First-principles data

Task: estimate the r²SCAN+rVV10 result for a surface Si atom (bonded to 3 Si, and to Cl of the adsorbate; 0.3 Å below the adsorbate-free surface's top heavy atom) beside the adsorbed product of the step MoO2Cl2 → MoO2Cl* + Cl* on unpassivated silicon (100) in the p(2×2) tilted-dimer structure (coverage 0.85 per nm²) (remark: the product may have lower forms).
Answer: shortest bond length Si-Si 2.35 Å, longest bond length Si-Si 2.41 Å and bond length Si-Cl (to the adsorbate) 2.07 Å